Simulation summary

With r²SCAN, we obtain for Ag3P11 [Cm, monoclinic] (-4.5% biaxial strain in the (001) plane) a computed bandgap of 0.81 eV.
With r²SCAN, we obtain for Sc4Co2PdZn [R-3m, rhombohedral] (spins alternating (10-10) planes) an electronic density of states near the Fermi level (within about 0.4 eV) of 0.597 states/eV per atom and a highest spin moment of any atom of 1.307 Bohr magnetons.